First-principles data

Within DD-r2SCAN, the copper-carbon pair (Cu_i–C_O) in alpha-quartz silica [P3221, no. 154] (net magnetization 1 μB (q = 0), 0 μB (q = -1), metastable geometry for q = 0) (remark: one vibration describes it poorly; such values missed their lab check) is found to have a HR factor, q = 0, starting at the q = -1 geometry of 48, an effective vibrational quantum ħΩ at charge 0 along the generalized coordinate Q between charge states 0 and -1 of 26 meV, a HR factor, q = -1, starting at the q = 0 geometry of 42, an effective vibrational quantum ħΩ at charge -1 along the generalized coordinate Q between charge states 0 and -1 of 25 meV, a photoluminescence linewidth at 0 K for recombination of a conduction-band electron with the defect in charge state 0 of 0.51 eV and a spectral width of the emission at T = 0 K (h⁺ capture, initial q = -1) of 0.51 eV.